Simulation summary

Crystal & Space group & Case & Theory & Heat of formation [eV atom⁻¹] & lab value \\
\hline
AlPO4 & Pnma & - & r2SCAN & -2.84 & AlPO4 (phase not stated): formation enthalpy = -1733.8 kJ/mol, or -2.9949 eV/atom (single crystal, 298 K) \\
ZnSO3·5H2O & P1 & - & r²SCAN+rVV10 & -1.16 & - \\
TiV4As3 & Pnma & - & PBEsol & -0.61 & - \\
Ca$_{2}$MgZnAs$_{2}$Cl$_{2}$ & P3m1 & - & HSE06 & -1.53 & - \\
FeAl$_{2}$VO$_{6}$ & R3 & - & r²SCAN+U & -2.72 & - \\
Ba$_{2}$NiAs$_{2}$ & Immm & - & r2SCAN & -0.97 & - \\
chromium(III) fluoride (CrF$_{3}$) & P6$_{3}$22 & - & r²SCAN+U+rVV10 & -3.03 & CrF3 (R-3c): formation enthalpy = -265.2 kcal/mol, or -2.875 eV/atom (298 K) \\
K$_{3}$MoN$_{3}$ & Cmcm & - & r2SCAN & -0.53 & - \\
β-AgVO3 & Cm & no spin & r²SCAN+U+rVV10 & -1.72 & - \\
Hf$_{4}$PtSi$_{5}$ & C2/m & - & r2SCAN & -0.80 & - \\
ZrTa$_{3}$B$_{6}$ & Amm2 & - & r2SCAN & -0.88 & - \\
MnTiF6 & R-3 & - & r²SCAN+U & -3.41 & - \\